Calculations on hydrogen as an impurity at the Σ = 11 (332) symmetrical tilt boundary about [11̄0] in b.c.c. molybdenum (with 1.07 solute atoms per square nanometre) with DFT (r2SCAN) (remark: this method missed its lab check) yield a segregation energy at the most stable site, relative to the most stable site in bulk Mo (negative = bound) of -0.83 eV.